compound; space group; system; functional; mass-weighted displacement ΔQ between the charge states (+1/0) [amu^½ Å]; largest displacement of an atom between the charge states (+1/0) [Å]
monoclinic HfO2; P21/c; Hg on Hf's site, net spin 1 μB at charge +1 and 0 μB at charge 0; HSE06; 6.50; 0.42
beta-Si3N4; P63/m; C on N's site, on the N site with 3 Si neighbours at a mean 1.73 Å, net spin 0 μB at charge +1 and 1 μB at charge 0; HSE06; 3.45; 0.63